With PBEsol ΔSCF on r²SCAN+rVV10 geometries, we obtain for a surface Hf atom (bonded to 6 O, and to O of the adsorbate; 1.6 Å below the adsorbate-free surface's top heavy atom; one of 2 alike) beside the adsorbed product of the step O-Ti(OiPr)3* + H2O → O-Ti(OH)(OiPr)2* + iPrOH (earlier: Ti(OiPr)4 binds at O-H and loses OiPr as iPrOH) on OH-terminated m-HfO2(-111) (terminal OH: 2.3 nm⁻², bridging OH: 2.3 nm⁻²) (θ = 0.76 nm⁻²) (remark: its lab check passed, but had no case like this; the product may have lower forms; less sure for a transition metal in a compound) a core-level Hf 4f7/2 binding-energy shift (relative to the substrate's own line) of 0.12 eV.
Calculations on aluminum-site chromium in wurtzite aluminum nitride (q = -1, S = 2, approx. C3v) with PBEsol on HSE06 geometries yield a net spin on all the Al atoms of 0.25 electrons, a net spin on all the Cr atoms of 3.40 electrons and a net spin on all the N atoms of 0.35 electrons.
Calculations on a shorted capacitor of tetragonal (P4mm) PbTiO3 (001) between Au(001) electrodes (16 cation planes thick, ending in TiO2 below and PbO above, fcc Au strained to fit the film, abrupt single-domain model, polarized toward the top interface, reached by spontaneous reversal from the opposite polarity, planes counted from the interface that the polarization points away from) with r²SCAN+rVV10 (remark: not checked against measurements; the electrode is strained by up to 5.7%) yield a density of states at the Fermi level in cation plane 7 of 5.7e-06 per eV per cation, a density of states at the Fermi level in cation plane 8 of 4.5e-06 per eV per cation, a density of states at the Fermi level in cation plane 9 of 2.1e-06 per eV per cation, a density of states at the Fermi level in cation plane 10 of 3.6e-05 per eV per cation, a density of states at the Fermi level in cation plane 11 of 4.9e-05 per eV per cation and a density of states at the Fermi level in cation plane 12 of 0.00038 per eV per cation.
With r²SCAN+rVV10, we obtain for the band of the C-C stretch of CH bonded to two C, Pt and Ru (mixed with the bend of CH bonded to two C, Pt and Ru; C-C stretch of C bonded to three C and Pt; the higher in wavenumber of 2 such; one mode per cell) at the reacting site after the step Pt(MeCp)Me3 → C9H15Pt* + H* (Pt(MeCp)Me3 dissociates at a C-H bond of the ring's methyl) on Ru(0001) with no preadsorbed species (in-plane cell area of 1.0 nm²) (remark: not checked against measurements; the product may have lower forms) an infrared intensity (per cell, field normal to the surface) of 0.5 km/mol.
Calculations on an O atom (neighbours Ga at 1.81 Å (which has 4 O), Zn at 1.88 Å (4 O), Zn at 1.96 Å (4 O)) in amorphous gallium-zinc oxide (1:1 Ga:Zn) (defect-free, melt-quenched sample 5, broadened by 1 eV, energy scale aligned to the experimental peak of ZnO) with LAK with a full core hole on r²SCAN geometries (remark: not checked against measurements; a learned potential made the glass) yield a peak cross-section of the O K-edge absorption (the only peak) of 1.12 Mb.
Calculations on an O atom (bonded to 1 In and 3 Zn; 2.76 Å from the defect) at interstitial H (charge -1; as H on metal; nearest metals Zn at 1.7 Å, Zn at 1.7 Å, Zn at 2.6 Å, Zn at 2.7 Å and Zn at 2.9 Å) in amorphous indium-zinc oxide (1:2 In:Zn) with LAK on r²SCAN geometries (remark: such values missed their lab check; a learned potential made the glass; usually not the lowest form at this charge; includes a lasting rearrangement of the glass) yield a quadrupole coupling C_Q of ¹⁷O of -2.87 MHz.
With r2SCAN, we obtain for the asymmetric 69° grain boundary (-3 -7 5)/(3 -1 11) in L10 TiAl (remark: without spin, though a magnetic state lies lower) a radius of the largest interstitial hole, to the nearest nucleus of 2.30 Å.
With LAK on r²SCAN geometries, we obtain for an In atom (bonded to 6 O; 3.11 Å from the defect) at interstitial H (charge -1; as a hydroxyl; nearest metals Ga at 2.4 Å, In at 2.5 Å, In at 2.6 Å, Ga at 2.9 Å and In at 3.1 Å) in amorphous indium gallium zinc oxide with an atomic ratio of In:Ga:Zn = 3:1:1 (remark: such values missed their lab check, which had only other elements; a learned potential made the glass; it may ionize in a larger cell; metals trap two of the electrons, and in HSE06 such forms are almost never as stable as charge +1; includes a lasting rearrangement of the glass) a quadrupole coupling C_Q of ¹¹⁵In of 109 MHz.
Calculations on a defect pair of gallium-site iron and gallium-site cadmium in alpha-gallium(III) nitride (charge 0, spin 2, about C1 symmetry, nucleus: Ga with 4 N at 1.93 to 1.95 Å, 3.23 Å from the atom with the most spin) with HSE06 (remark: the isotropic part lacks core polarization) yield an isotropic ⁶⁹Ga hyperfine coupling a of 22.2 MHz and an axial ⁶⁹Ga hyperfine coupling b (A∥ = a + 2b) of 1.83 MHz.
Calculations on a defect pair of aluminum-site silicon and oxygen-site carbon in α-aluminium oxide (charge 0, spin 1/2, about C1 symmetry, nucleus: Si with 5 O at 1.79 to 1.99 Å and 1 C at 1.80 Å, part of the defect, 1.8 Å from the atom with the most spin) with DD-PBE0 on HSE06 geometries (remark: the isotropic part lacks core polarization) yield an isotropic ²⁹Si hyperfine coupling a of 45.9 MHz and an axial ²⁹Si hyperfine coupling b (A∥ = a + 2b) of -1.94 MHz.
Calculations on the third transition state in the aqueous cleavage of the Si-Si bond of SiH3-SiH3 (a cluster model of silicon) by HF2⁻ (2 further explicit waters, etchant at 1 mol/L, associative path; at this point: Si-F forms and 3 H transfers) with ωB97M-V/SMD//B3LYP-D4 yield an intrinsic atomic orbital charge on the central Si of 1.08 e, an intrinsic atomic orbital charge on the leaving Si of -0.29 e and a Si-F Wiberg bond order (forming bond) of 0.20.
Calculations on the recoil ejection of Cl from the surface of initially bare cubic TaN(100), then modified (N replaced by 3 Cl: 1.3 per nm²) (single trajectory, topmost Cl bonded to 1 surface Ta atom and given 4.697 eV of kinetic energy along the outward normal, 0.77 nm² supercell, T = 0 K) with r²SCAN molecular dynamics (remark: the fragment may still share charge with the slab where its flight was stopped) yield a greatest force pulling the Cl back of 2.32 eV/Å, a rise of the Cl at the greatest force of 0.60 Å, an angle of its flight from the normal (as the Cl comes clear) of 3 degrees, a kinetic energy of its lateral motion (as the Cl comes clear) of 0.00 eV, a kinetic energy of the slab (as the Cl comes clear) of 0.14 eV and a largest displacement in the slab (as the Cl comes clear) of 0.10 Å.
With CCSD(T)//ωB97X-D3(BJ), we obtain for the gas-phase dissociative ionization e⁻ + SiF(NMe2) → SiF + NMe2⁺ (rearranged) + 2 e⁻ (remark: not checked against measurements) a thermochemical threshold energy at 0 K of 9.96 eV.
Calculations on interstitial palladium in rhombohedral Pb2ZrTiO6 (PZT 50/50) (R3m, No. 160) (atoms exchanged with reservoirs of the pure elements) with HSE06 (remark: a lower state may be missing; a hybrid suits this metal reservoir poorly; not checked against measurements) yield a formation energy with Fermi level in mid gap of 2.14 eV, a most stable charge with Fermi level in mid gap of 2 e, a formation energy with Fermi level at valence band top (charge +4) of -3.47 eV, a formation energy with Fermi level at valence band top (charge +3) of -2.70 eV, a formation energy with Fermi level at valence band top (charge +2) of -1.78 eV and a formation energy with Fermi level at valence band top (charge +1) of 0.36 eV.
With PBEsol, we obtain for (Dy, F) co-doped anatase TiO2 (1 Dy_Ti + 1 F_O in 16 f.u.) (configuration: lowest-energy found, stress: none, space group: Pm) (remark: not checked against measurements; functionals give different space groups) a lowest zone-center optical phonon (48-atom cell, no LO-TO splitting) of 54 cm-1 and a highest zone-center optical phonon (48-atom cell, no LO-TO splitting) of 824 cm-1.
Calculations on the reaction Al(C2H5)* + H* → Al* + C2H6* on Al/Cu-terminated η2-CuAl(001) (axes b < c < a) with harmonic transition-state theory on r²SCAN+rVV10//rev-vdW-DF2 (remark: the same calculation in rev-vdW-DF2 missed its lab check on barriers) yield a log10 of the backward rate constant in s⁻¹ (300 °C, per site at unit coverages) of 0.9.
Calculations on a defect pair of silicon-site aluminum and silicon-site aluminum in 3C-silicon carbide (F-43m, No. 216) (3C, q = -1, S = 1/2, approx. C2v) with HSE06 yield a net spin on all the Al atoms of 0.06 electrons, a net spin on all the C atoms of 0.92 electrons and a net spin on all the Si atoms of 0.02 electrons.
Calculations on a near-interface hydrogen interstitial in a-SiO2/ML-MoS2 (0.4 Å from interface 1 on the monolayer MoS2 side, q = +1: bonded to 1 O, q = -1: bonded to 1 H) with HISS (remark: one site in one model; includes a wider rearrangement of the stack; the defect moves or rebonds away from this site; its depth differs with its charge; the same calculation in HSE06 missed its lab check) yield an effective correlation energy U (charge 0) of 0.10 eV.
Calculations on COOH adsorbed on the Mo(321) surface with 2.4 preadsorbed Cp ligands per nm² (in-plane cell area 1.67 nm²) with r²SCAN+rVV10//rev-vdW-DF2 (remark: the same calculation in rev-vdW-DF2 missed its lab check on clean surfaces; the layer has a lower arrangement that the search missed) yield a formation energy (against H2O(g), CH4(g) and H2(g)) of 0.74 eV.
Calculations on the C2H2 adsorbate on the IrAl(110) slab with mixed Al–Ir termination and a pre-existing Al adlayer of 15.6 atoms/nm² (in-plane cell area 1.02 nm²) with optB88-vdW//rev-vdW-DF2 (remark: the same calculation in rev-vdW-DF2 missed its lab check on clean surfaces) yield an adsorption energy (negative if bound) of -2.15 eV and a change in adsorption energy from the clean surface (positive if weaker) of 0.45 eV.
Calculations on Sb on Se's site in Ge4Se3S (P-1) (an ordered alloy, on the 2i site with 3 Ge neighbours at a mean 2.57 Å) with r²SCAN+rVV10 yield a Bader charge of the Sb atom (defect charge 0) of -0.13 e and a Bader charge of the Sb atom (defect charge -1) of -0.24 e.
With r²SCAN+rVV10//rev-vdW-DF2, we obtain for the reaction (Cp)* → cyclo[CCHCHCHCH]* + H* on Mo/Si-terminated tetragonal MoSi2(110) (remark: the same calculation in rev-vdW-DF2 missed its lab check) an activation barrier from the adsorbed reactant of 0.97 eV.
With HSE06, we obtain for Be on B's site next to Be on B's site in BN (F-43m) (in its lowest form at each charge) (remark: not checked against measurements) a relaxation volume (charge -1, Fermi level at the valence band top) of 5.5 Å³, a relaxation volume (charge -1, Fermi level at the conduction band bottom) of 4.9 Å³, a slope of the formation energy with tensile biaxial strain in the (001) plane (charge -1, Fermi level at the valence band top, minimum over orientations) of -251 meV/%, a slope of the formation energy with tensile biaxial strain in the (001) plane (charge -1, Fermi level at the valence band top, maximum over orientations) of -142 meV/%, a slope of the formation energy with tensile strain under uniaxial stress along [110] (charge -1, Fermi level at the valence band top, minimum over orientations) of -127 meV/% and a slope of the formation energy with tensile strain under uniaxial stress along [110] (charge -1, Fermi level at the valence band top, maximum over orientations) of -16 meV/%.
With r²SCAN+rVV10, we obtain for the reaction N-Zr(NEtMe)3* + NH3 + NH3 → N-Zr(NH2)(NEtMe)2* + HNEtMe + NH3 (co-reactant's ligand exchange; following N-H* + Zr(NEtMe)4 → N-Zr(NEtMe)3* + HNEtMe; the grafted Zr is bonded to one NH and one NH2 of the surface) on (0001) face of β-Si3N4 bearing 6.0 NH2 and 6.0 NH per 100 Å² (in-plane supercell area of 1.50 nm²) (remark: not checked against measurements) a reaction energy (from the separated reactants to the separated products) of 0.17 eV, a reaction energy (from the separated reactants to the separated products, at the best site found) of -0.15 eV, a reaction energy (from the separated reactants to the adsorbed products, before desorption) of -0.40 eV and a desorption energy of both gaseous products of 0.57 eV.